{"formula": "Sc3ZnO", "sg": "C2/m", "xc": "r2SCAN", "⟨q_Bader⟩(Sc) [e]": 1.16, "⟨q_Bader⟩(Zn) [e]": -1.98, "⟨q_Bader⟩(O) [e]": -1.51}